Calculated properties

Within optB88-vdW//rev-vdW-DF2, Al(dmap)(CH3) adsorbed on Al/Cu-terminated η2-CuAl(001) (axes b < c < a) (dmap: 1-dimethylamino-2-propoxide) (remark: the same calculation in rev-vdW-DF2 missed its lab check) is found to have an energy of formation from Al(s), CH4(g), H2O(g), NH3(g) and H2(g) of 1.67 eV.

Within RPBE//rev-vdW-DF2, Hf(N(CH3)2)3Cp adsorbed on Si-terminated HfSi(210) (axes b < c < a) (remark: the same calculation in rev-vdW-DF2 missed its lab check) is found to have an energy of formation from gaseous Hf(N(CH3)2)3Cp of 0.55 eV and an E_f (vs. Hf(s), CH4(g), NH3(g), H2(g)) of 11.95 eV.

Within HSE06+D3(BJ), Mo_Si near the a-SiO2/monolayer MoS2 interface (3.1 Å into the amorphous SiO2 from interface 2, at a site bonded to 4 O, Fermi level at the VBM of monolayer MoS2, against bcc Mo and Si) (remark: one site in one model; includes a wider rearrangement of the stack; the defect moves or rebonds away from this site; not converged with the cell's size; a hybrid's energy for a metal is a doubtful reference; not checked against measurements) is found to have a defect formation energy in charge state -1 of 7.17 eV.

A neutral Sc vacancy (VSc) in ScAl in No. 221 (rich limits set by the pure elements or spontaneous vacancies, ignoring other compounds) was studied in optB86b-vdW on r2SCAN geometries (remark: not checked against measurements), where its energy of formation at Sc-rich chemical potentials equals 1.15 eV and its energy of formation at Al-rich chemical potentials equals 0.20 eV.

In-site Sn near the a-HfO2/a-In3GaZn2O8 interface (4.0 Å into the amorphous In3GaZn2O8 from interface 2, at a site bonded to 5 O, Fermi level at the VBM of amorphous In3GaZn2O8, against grey Sn and tetragonal In) was studied in DFT-HSE06 (remark: one site in one model; a hybrid's energy for a metal is a doubtful reference; not checked against measurements), where its defect formation energy in charge state +1 equals -2.11 eV.

Within rev-vdW-DF2, HCO adsorbed on the (10-15) face of ruthenium with an existing adlayer of 1.8 acac/nm² (1.69 nm² cell, acac: acetylacetonate) (remark: this method missed its lab check on clean surfaces) is found to have a ΔE_form with CH4, H2O and H2 gases as the energy reference of 0.55 eV.

cyclo[CCHCHCHCCHCHCH]* on Rh(100) was studied in optB88-vdW//rev-vdW-DF2 (remark: the same calculation in rev-vdW-DF2 missed its lab check), where its ΔE_form (ref. CH4(g) and H2(g)) equals 7.52 eV.

O-site N near the a-Al2O3/a-InGa3Zn2O8 interface (0.7 Å into the amorphous Al2O3 from interface 1, at a site bonded to 3 Al, Fermi level at the VBM of amorphous InGa3Zn2O8, against N2 molecules and O2 molecules) was studied in HISS (remark: one site in one model; includes a wider rearrangement of the stack; its depth differs with its charge; not checked against measurements), where its defect formation energy in charge state +3 equals -0.05 eV.

Within r2SCAN+rVV10//rev-vdW-DF2, Ir(cyclo[CCHCHCHCH])(CO)2 adsorbed on Ir(100) (remark: the same calculation in rev-vdW-DF2 missed its lab check; an adsorbate's ring lies on the surface, and has nearly left its metal) is found to have an E_f (vs. Ir(s), CH4(g), H2O(g), H2(g)) of 6.41 eV.

BH2 adsorbed on Mo(321) precovered with 6.3 I per nm² (1.11 nm² cell) was studied in optB88-vdW//rev-vdW-DF2 (remark: the same calculation in rev-vdW-DF2 missed its lab check on clean surfaces), where its ΔE_form (ref. BH3(g) and H2(g)) equals -1.88 eV and its adsorption energy penalty vs. the clean surface (positive = weaker binding) equals 0.66 eV.

Within HISS, O vacancy in the vicinity of the a-HfO2/a-La2O3 interface (1.3 Å into the amorphous HfO2 from interface 1, at a site bonded to 3 Hf + 1 La, Fermi level at the VBM of amorphous La2O3, against O2 molecules) (remark: one site in one model; a nearby site is lower; a lower state of another sort isn't counted; includes a wider rearrangement of the stack; not checked against measurements) is found to have a defect formation energy in charge state +1 of 2.87 eV.

Within r2SCAN+rVV10//rev-vdW-DF2, Ir(CH2CHCH2) on IrSi(011) (axes b < a < c), Si termination, precovered with 2.5 Cl per nm² (1.57 nm² cell) (remark: the same calculation in rev-vdW-DF2 missed its lab check on clean surfaces) is found to have a formation energy referenced to solid Ir and gas-phase CH4 and H2 of 2.30 eV and an adsorption energy penalty vs. the clean surface (positive = weaker binding) of -0.20 eV.

interstitial hydrogen near the 4H-SiC(1-100)/SiO2 interface (1.8 Å into the 4H-SiC from interface 2, bonded to 1 Si at charge +1, bonded to 1 Si at charge -1, Fermi level at the VBM of 4H-SiC, against H2 molecules) was studied in DFT-r2SCAN (remark: one site in one model; includes a wider rearrangement of the stack; involves a charge that breaks a bond of the interface's own; the defect moves or rebonds away from this site; not checked against measurements), where its defect formation energy in charge state 0 equals 1.05 eV and its defect formation energy in charge state -1 equals 2.71 eV.

Within HISS, an interstitial O atom close to the interface of amorphous HfO2 with single-layer WS2 (3.7 Å into the amorphous HfO2 from interface 2, bonded to 2 Hf at charge 0, bonded to 4 Hf at charge -2, Fermi level at the VBM of monolayer WS2, against O2 molecules) (remark: one site in one model; includes a wider rearrangement of the stack; its depth differs with its charge; not checked against measurements) is found to have a defect formation energy in charge state -2 of 2.60 eV.

near-interfacial O_i defect in an a-HfO2/a-InGaZnO4 stack (0.8 Å into the amorphous HfO2 from interface 2, bonded to 1 Hf + 1 In + 1 O at charge 0, bonded to 3 Hf + 1 In at charge -2, Fermi level at the VBM of amorphous InGaZnO4, against O2 molecules) was studied in DFT-HSE06 (remark: one site in one model; not checked against measurements), where its defect formation energy in charge state 0 equals 0.79 eV and its defect formation energy in charge state -1 equals 3.21 eV.

near-interfacial O_i defect in an a-HfO2/a-SiO2 stack (5.3 Å into the amorphous HfO2 from interface 1, bonded to 2 O at charge +2, bonded to 3 Hf at charge -2, Fermi level at the VBM of amorphous HfO2, against O2 molecules) was studied in DFT-r2SCAN (remark: one site in one model; the defect moves or rebonds away from this site; not checked against measurements), where its defect formation energy in charge state -2 equals 2.86 eV.